Task: estimate the r²SCAN+rVV10 result for a single Ru adatom on the Ag(110) surface (remark: the adatom is metastable, as it's lower once it enters or rearranges the surface).
Answer: shortest distance to an Ag atom at the most stable adsorption site 2.66 Å, perpendicular height over the clean surface's highest atom, in the most favorable site 1.16 Å, Bader charge at the preferred adsorption site 0.12 e and abs(ms) of the adatom from Hirshfeld partitioning, lowest-energy adsorption site 2.61 μB